Computed values

Calculations on the (11-20) rhombohedral Hg2STe surface (R3m, rhombohedral) (4.4 Å thick film) with DFT (LDA) yield an E_surf of 0.20 J m-2.
With DFT-PBEsol, we obtain for the (100) surface of HfTiN (Cmmm) (7.0 Å film) an E_surf of 2.30 J m-2.
With PET-OMat-S (machine-learned potential), we obtain for the (0 1 0) monoclinic SnGeSb2Te5 surface (Cm, monoclinic) (9.3 Å thick film) an E_surf of 0.14 J m-2.
Calculations on the (11-20) rhombohedral LiSbTe2 surface (R-3m, rhombohedral) (4.3 Å thick film) with PET-OMAD-S (machine-learned potential) yield an E_surf of 0.22 J m-2.
Calculations on the (111) surface of Fe3Si (Pm-3m) (4.1 Å film) with DFT-PBE yield an E_surf of 1.90 J m-2.
With PET-OMat-S (machine-learned potential), we obtain for the (11-20) hexagonal CdPb surface (P-6m2, hexagonal) (5.1 Å thick film) an E_surf of 0.24 J m-2.
With DFT (LDA), we obtain for the (0001) rhombohedral In2O3 surface (7.4 Å thick film) (remark: doubtful: it includes the strain energy of another functional's geometry) an E_surf of 1.21 J m-2.
Calculations on the (1 0 0) tetragonal WO3 surface (P4/ncc, tetragonal) (7.9 Å thick film) with vdW-DF-cx (remark: doubtful: it includes the strain energy of another functional's geometry) yield an E_surf of 1.11 J m-2.
With DFT-PBEsol, we obtain for the (11-20) rhombohedral HfZrCN surface (R3m, rhombohedral) (6.5 Å thick film) an E_surf of 3.35 J m-2.
With DFT (LDA), we obtain for the (1 0 0) orthorhombic FeNiB2 surface (Pmn21, orthorhombic) (9.2 Å thick film) (remark: doubtful: it includes the strain energy of another functional's geometry) an E_surf of 3.59 J m-2.
With DFT-PBE, we obtain for the (1 0 0) orthorhombic ScIn2N3 surface (Cmc21, orthorhombic) (5.3 Å thick film) an E_surf of 1.34 J m-2.
Calculations on the (0 1 0) orthorhombic TiGeO4 surface (Cmmm, orthorhombic) (6.4 Å thick film) with PBE+U (remark: doubtful: it includes the strain energy of another functional's geometry) yield an E_surf of 0.69 J m-2.
Calculations on the (11-20) trigonal LiCuClBr surface (P3m1, trigonal) (3.9 Å thick film) with r²SCAN+D3(BJ) (remark: doubtful: it includes the strain energy of another functional's geometry) yield an E_surf of 0.25 J m-2.
Calculations on the (0 1 0) orthorhombic TaAl surface (Cmmm, orthorhombic) (19.0 Å thick film) with DFT-PBEsol (remark: doubtful: it includes the strain energy of another functional's geometry) yield an E_surf of 2.24 J m-2.
Calculations on the (11-20) trigonal Al3As2Sb surface (P3m1, trigonal) (6.2 Å thick film) with DFT-r2SCAN yield an E_surf of 0.76 J m-2.
Calculations on the (10-10) surface of CoNi2Si6 (P-3m1) (13.2 Å film) with PET-OMat-S (machine-learned potential) yield an E_surf of 1.47 J m-2.
With PET-MAD-S 1.6+D3(BJ) (machine-learned potential), we obtain for the (11-20) surface of AlVC2 (R3m) (9.8 Å film) an E_surf of 2.29 J m-2.
Calculations on the (10-10) 1T-NiTe2 surface (P-3m1, trigonal) (10.0 Å thick film) with DFT-PBEsol yield an E_surf of 0.70 J m-2.
With rigid-ion Morse (force field), we obtain for the (0 0 1) monoclinic ScAlO3 surface (C2/m, monoclinic) (19.2 Å thick film) an E_surf of 1.34 J m-2.
With PET-OMAD-S (machine-learned potential), we obtain for the (0 1 0) monoclinic Nb2As3P surface (Cm, monoclinic) (5.0 Å thick film) an E_surf of 1.71 J m-2.
Calculations on the (0 1 0) MnP-type PtSi surface (7.2 Å thick film) with DFT (LDA) (remark: doubtful: it includes the strain energy of another functional's geometry) yield an E_surf of 1.95 J m-2.
With DFT-PBE, we obtain for the (110) surface of MgO (Fm-3m) (9.0 Å film) an E_surf of 2.13 J m-2. Experiment gives MgO (Fm-3m) a mean surface energy of 1.2 J/m² (approximate).
Calculations on the (0 0 1) tetragonal ZrTi4N5 surface (I4/m, tetragonal) (6.5 Å thick film) with DFT-PBEsol yield an E_surf of 1.43 J m-2.
With DFT-PBE, we obtain for the (11-20) rhombohedral Cs2O surface (R-3m, rhombohedral) (10.7 Å thick film) an E_surf of 0.16 J m-2.